Calculated properties

We ran SevenNet-l3i5 (machine-learned potential) on Ti$_{6}$IrPd (space group P$\bar{6}$m2) (remark: without LO-TO splitting) and found that its highest zone-center phonon frequency is 212 cm-1.